First-principles data

## Ag3Ga11 (Cm)
r²SCAN results
average volume per atom: 19.0 Å³/atom

## CoGe2Ho2 (C2/m, no. 12)
r²SCAN results
average volume per atom: 19.3 Å³/atom